DFT results

DFT-r2SCAN predicts that monoclinic Rb2Na4Ag2S3O in Pm (remark: doubtful: the cell and its end members may not have kept one structure) has a RbNa2AgO2–RbNa2AgS2 mixing energy (Pnnm endmembers as reference) of 20.09 meV/atom.
PBE0+SOC predicts that monoclinic Rb2Na4Ag2SO3 in Pm (remark: doubtful: the cell and its end members may not have kept one structure) has a RbNa2AgO2–RbNa2AgS2 mixing energy (Pnnm endmembers as reference) of 16.40 meV/atom.